Computed values

ωB97M-V//ωB97X-D3(BJ) predicts that the gas-phase O-loss channel [BOF]⁺ → [BF]⁺ + O (remark: not checked against measurements) has a dissociation energy at 0 K of 5.53 eV.
ωB97M-V//ωB97X-D3(BJ) gives the gas-phase dissociation WCp2H2⁺ → WCpH2 + Cp⁺ (remark: not checked against measurements; a ground state's spin is unsure) a dissociation energy at 0 K of 7.66 eV.
ωB97M-V//ωB97X-D3(BJ) predicts that the gas-phase dissociation IrH(CO)2⁺ → Ir(CO)2⁺ + H (remark: not checked against measurements; a ground state's spin is unsure) has a dissociation energy at 0 K of 3.23 eV.
ωB97M-V//ωB97X-D3(BJ) predicts that cleavage of free AuCl(PH$_{3}$)⁺ into AuCl and PH$_{3}$ with the charge remaining on AuCl (remark: not checked against measurements) has a dissociation energy at 0 K of 3.05 eV.
ωB97M-V//ωB97X-D3(BJ) gives cleavage of free Ru(CO)$_{2}$(PF$_{3}$)⁺ into Ru(CO)$_{2}$ and PF$_{3}$ with the charge remaining on Ru(CO)$_{2}$ (remark: not checked against measurements; far from the other functionals) a dissociation energy at 0 K of 1.63 eV.
ωB97M-V//ωB97X-D3(BJ) predicts that the gas-phase dissociation CuCl(NH3)⁺ → CuCl + NH3⁺ (remark: not checked against measurements; the double hybrid and the other functionals disagree) has a dissociation energy at 0 K of 2.94 eV.
ωB97M-V//ωB97X-D3(BJ) predicts that cleavage of free GeH(OH)$_{3}$⁺ into GeH(OH)$_{2}$ and OH with the charge remaining on GeH(OH)$_{2}$ (remark: not checked against measurements) has a dissociation energy at 0 K of 1.20 eV.
ωB97M-V//ωB97X-D3(BJ) predicts that cleavage of free Bi(OH)$_{2}$⁺ into Bi(OH) and OH with the charge remaining on Bi(OH) (remark: not checked against measurements) has a dissociation energy at 0 K of 2.98 eV.
ωB97M-V//ωB97X-D3(BJ) gives the breakup of the gaseous Ag(CO)⁺ ion into a singly charged silver cation and neutral CO (remark: not checked against measurements) a dissociation energy at 0 K of 0.98 eV.
ωB97M-V//ωB97X-D3(BJ) gives the reaction Al(CF$_{3}$)Cl⁺(g, rearranged) → Al(CF$_{3}$)⁺(g) + Cl(g) (remark: not checked against measurements) a dissociation energy at 0 K of 5.54 eV.
ωB97M-V//ωB97X-D3(BJ) predicts that the gas-phase dissociation AlMe(NH2)⁻ → AlMe + NH2⁻ (remark: not checked against measurements) has a dissociation energy at 0 K of 3.16 eV.
ωB97M-V//ωB97X-D3(BJ) gives the reaction CHFBrI⁺(g, rearranged) → CFBrI⁺(g) + H(g) (remark: not checked against measurements) a dissociation energy at 0 K of 2.16 eV.
ωB97M-V//ωB97X-D3(BJ) gives the gas-phase dissociation GaMe2(OH2)⁺ → GaMe2⁺ + H2O (remark: not checked against measurements) a dissociation energy at 0 K of 1.15 eV.
ωB97M-V//ωB97X-D3(BJ) gives the gas-phase dissociation MnCp(OH)⁻ → Mn(OH) + Cp⁻ (remark: not checked against measurements) a dissociation energy at 0 K of 1.95 eV.
ωB97M-V//ωB97X-D3(BJ) gives the gas-phase dissociation Ga(vinyl)2⁺ → Ga(vinyl) + C2H3⁺ (remark: not checked against measurements) a dissociation energy at 0 K of 4.16 eV.
ωB97M-V//ωB97X-D3(BJ) gives the gas-phase dissociation Te(OH)(OiPr)⁺ → Te(OiPr) + OH⁺ (remark: not checked against measurements) a dissociation energy at 0 K of 7.88 eV.
ωB97M-V//ωB97X-D3(BJ) predicts that the gas-phase dissociation MoCl4(NEtMe)⁻ → MoCl3(NEtMe)⁻ + Cl (remark: not checked against measurements; far from the other functionals) has a dissociation energy at 0 K of 3.66 eV.
ωB97M-V//ωB97X-D3(BJ) predicts that the gas-phase dissociation TeEt2⁺ → TeEt + C2H5⁺ (remark: not checked against measurements) has a dissociation energy at 0 K of 2.50 eV.
ωB97M-V//ωB97X-D3(BJ) gives the gas-phase dissociation GaH(OiPr)⁻ → GaH⁻ + OiPr (remark: not checked against measurements) a dissociation energy at 0 K of 3.85 eV.
ωB97M-V//ωB97X-D3(BJ) predicts that the gas-phase dissociation GeCl3(OPh)⁻ → GeCl3⁻ + OPh (remark: not checked against measurements) has a dissociation energy at 0 K of 0.76 eV.
ωB97M-V//ωB97X-D3(BJ) gives the gas-phase dissociation Hf(CF3)Cl3⁺ (rearranged) → HfCl3⁺ + CF3 (remark: not checked against measurements) a dissociation energy at 0 K of 1.19 eV.
ωB97M-V//ωB97X-D3(BJ) gives the gas-phase dissociation Ru(CO)3(py)⁺ → Ru(CO)2(py) + CO⁺ (py: pyridine) (remark: not checked against measurements) a dissociation energy at 0 K of 9.62 eV.
ωB97M-V//ωB97X-D3(BJ) gives the unimolecular decomposition GeBr$_{2}$I$_{2}$⁻ → I⁻ + GeBr$_{2}$I in vacuum (remark: not checked against measurements) a dissociation energy at 0 K of 1.87 eV.
ωB97M-V//ωB97X-D3(BJ) predicts that formation of the F⁺ fragment ion from gaseous HCOF⁺ by neutral loss of HCO (remark: not checked against measurements) has a dissociation energy at 0 K of 10.39 eV.
ωB97M-V//ωB97X-D3(BJ) predicts that the gas-phase dissociation Rh(C5Me5)⁺ → Rh + C5Me5⁺ (remark: not checked against measurements; a ground state's spin is unsure; an atom's spin-orbit lowering may be too small) has a dissociation energy at 0 K of 4.31 eV.
ωB97M-V//ωB97X-D3(BJ) predicts that the gas-phase dissociation SiCpH3⁺ → SiH3⁺ + Cp (remark: not checked against measurements) has a dissociation energy at 0 K of 2.84 eV.
ωB97M-V//ωB97X-D3(BJ) gives cleavage of free Ta(SH)$_{4}$⁺ into Ta(SH)$_{3}$ and SH with the charge remaining on Ta(SH)$_{3}$ (remark: not checked against measurements) a dissociation energy at 0 K of 3.86 eV.
ωB97M-V//ωB97X-D3(BJ) gives the gas-phase dissociation SnCl3(SMe)⁺ → SnCl2(SMe) + Cl⁺ (remark: not checked against measurements) a dissociation energy at 0 K of 7.22 eV.
ωB97M-V//ωB97X-D3(BJ) gives the gas-phase dissociation InMe(acac)⁻ → In(acac) + CH3⁻ (acac: acetylacetonato) (remark: not checked against measurements) a dissociation energy at 0 K of 2.25 eV.
ωB97M-V//ωB97X-D3(BJ) predicts that the gas-phase F-loss channel [SOF]⁺ → [SO]⁺ + F (remark: not checked against measurements) has a dissociation energy at 0 K of 4.26 eV.
ωB97M-V//ωB97X-D3(BJ) gives the gas-phase dissociation CHF2CF2CH2F⁻ (in loosely held pieces) → CHF2CF2CH2⁻ (as loosely held pieces) + F (parent molecule: 1,1,2,2,3-pentafluoropropane) (remark: not checked against measurements; the ion is at best metastable) a dissociation energy at 0 K of 2.59 eV.
ωB97M-V//ωB97X-D3(BJ) predicts that the gas-phase dissociation GaHF2⁺ (rearranged) → GaHF + F⁺ (remark: not checked against measurements) has a dissociation energy at 0 K of 12.76 eV.